Calculated properties

| Crystal | Case | Method | Remark | Number of broken back bonds in the cell |
|---|---|---|---|---|
| hydroxylated monoclinic HfO2(-111) surface bearing 2.3 terminal OH/nm² and 2.3 bridging OH/nm², after 4.6 OH/nm² were substituted by F | surface area of 1.31 nm² per cell | r2SCAN+rVV10 | - | 0.0 |
| initially bare α-Al2O3(0001), after adsorbing 7.3 HF per nm² | 1.37 nm² cell | r2SCAN+rVV10 | a rebuilt layer, which a real surface needn't reach | 7 |
| initially bare Al(111), after adsorbing 4.8 N per nm² | 0.83 nm² cell | r2SCAN+rVV10 | a rebuilt layer, which a real surface needn't reach | 1 |
| Cl-terminated Si(100)-(2×1), one Cl per dimer atom, after substituting F for 0.8 Cl per nm² | surface area of 1.18 nm² per cell | r2SCAN+rVV10 | - | 0.0 |
| initially bare Cu(111), after adsorbing 9.1 I per nm² | 0.66 nm² cell | r2SCAN+rVV10 | a rebuilt layer, which a real surface needn't reach | 9 |
| originally pristine β-phase Si3N4(10-10) surface that has adsorbed 6.8 HCl per square nanometer | surface area of 1.32 nm² per cell | r2SCAN+rVV10 | a rebuilt layer, which a real surface needn't reach | 6 |
| α-quartz SiO2(0001) with 9.7 geminal silanols per nm², after replacing 0.7 OH per nm² by F | surface area of 1.44 nm² per cell | r2SCAN+rVV10 | - | 0.0 |
| Cl-covered Ge(100) at 1.6 Cl atoms/nm², starting from the clean p(2×2) buckled-dimer surface | surface area of 1.28 nm² per cell | r2SCAN+rVV10 | - | 0.0 |
| clean rutile TiO2(110) surface after O → 2 Cl exchange at 2.6 O sites per nm² | surface area of 1.15 nm² per cell | r2SCAN+rVV10 | a rebuilt layer, which a real surface needn't reach; sensitive to the slab's thickness | 1 |